Simulation summary

formula & space group & system & functional & remark & result \\
\hline
Ga5 Mg1 & C2/m & - & DFT-PBEsol & - & a 9.667 Å; unit cell dimension b 4.009 Å; lattice parameter c 5.867 Å; crystallographic density D$_{x}$ 5.785 g/cm3; mean distance to the closest neighbouring atom 2.856 Å; ∠(a, c) of the conventional cell 109.7 ° \\
2H-CuAlO$_{2}$ & P6$_{3}$/mmc & point defect Co$_\text{Al}$, 1 in 8 & DFT-HSE06 & - & a 2.852 Å; lattice parameter c 11.28 Å; ⟨d⟩ from the doped site to its 6 NNs 1.916 Å; atomic volume change ΔΩ/Ω$_{0}$ -0.228 % \\
Nb & - & point defect Fe$_\text{Nb}$, 1 in 32 & DFT-r2SCAN & - & a 3.289 Å; ⟨d⟩ from the doped site to its 8 NNs 2.752 Å; atomic volume change ΔΩ/Ω$_{0}$ -1.408 % \\
Ag1 As1 Li2 S4 & I$\bar{4}$2m & - & DFT-HSE06 & - & a 5.672 Å; lattice parameter c 10.44 Å; crystallographic density D$_{x}$ 3.212 g/cm3; mean distance to the closest neighbouring atom 2.289 Å; minimum interatomic distance 2.176 Å \\
La2 Ni3 Ru1 & R$\bar{3}$m & point defect Ca$_\text{La}$, 1 in 8 & DFT-r2SCAN & - & a 5.139 Å; lattice parameter c 13.09 Å; ⟨d⟩ from the doped site to its 16 NNs 3.067 Å; atomic volume change ΔΩ/Ω$_{0}$ -0.717 % \\
Hg1 O3 Zn2 & Fdd2 & - & DFT-r2SCAN & - & a 6.767 Å; unit cell dimension b 20.44 Å; lattice parameter c 9.325 Å \\
Hf1 O8 Ti2 W1 & C2/m & - & DFT-r2SCAN & - & a 9.394 Å; unit cell dimension b 6.113 Å; lattice parameter c 4.685 Å \\
monoclinic AlNbO$_{4}$ & - & point defect Ir$_\text{Nb}$, 25% Ir & DFT-HSE06 & - & a 12.09 Å; unit cell dimension b 3.785 Å; lattice parameter c 6.389 Å; ⟨d⟩ from the doped site to its 6 NNs 1.956 Å; atomic volume change ΔΩ/Ω$_{0}$ -0.432 % \\
ordered AlAs$_{0.75}$Sb$_{0.25}$ & Cm & point defect In$_\text{Al}$ (site 3 of 6), 1 in 24 & DFT-r2SCAN & - & a 13.51 Å; unit cell dimension b 8.210 Å; lattice parameter c 9.802 Å; ⟨d⟩ from the doped site to its 4 NNs 2.659 Å; atomic volume change ΔΩ/Ω$_{0}$ 0.874 % \\
zeta′-Au$_{5}$Sn & - & point defect In$_\text{Sn}$, 1 in 4 & DFT-r2SCAN & doubtful: the k-mesh, or the interpolation on it, may be too coarse & a 5.133 Å; lattice parameter c 14.46 Å \\
In2 S1 Se2 & I4$_{1}$md & - & DFT-r2SCAN & - & a 7.487 Å; lattice parameter c 12.14 Å \\
As3 S2 Sb1 Sc6 & P$\bar{1}$ & point defect Y$_\text{Sc}$ (next to 3 As, 2 S and 1 Sb), 1 in 18 & DFT-r2SCAN & - & a 3.875 Å; unit cell dimension b 7.777 Å; lattice parameter c 8.672 Å; ⟨d⟩ from the doped site to its 6 NNs 2.828 Å; atomic volume change ΔΩ/Ω$_{0}$ 1.118 % \\
La5YO9 & P31m & Sr substituting for La (7-fold site), 1 in 10 & DFT-r2SCAN & - & a 6.748 Å; lattice parameter c 6.068 Å; ⟨d⟩ from the doped site to its 7 NNs 2.614 Å; atomic volume change ΔΩ/Ω$_{0}$ 0.473 % \\
Au1 Cu1 Pd6 Sn4 & P$\bar{3}$m1 & point defect Ag$_\text{Au}$, 1 in 4 & DFT-r2SCAN & - & a 4.548 Å; lattice parameter c 11.30 Å; ⟨d⟩ from the doped site to its 14 NNs 2.989 Å; atomic volume change ΔΩ/Ω$_{0}$ 0.018 % \\
Cd4 S6 Se1 Zn3 & R3m & - & DFT-r2SCAN & - & a 4.013 Å; lattice parameter c 70.00 Å \\
Se1 Th1 & - & film with its surfaces parallel to the (110) planes, about 10 Å thick & DFT-PBEsol & - & a 3.605 Å; unit cell dimension b 5.099 Å; mean distance to the closest neighbouring atom 3.072 Å; thickness excluding van der Waals radii 7.629 Å \\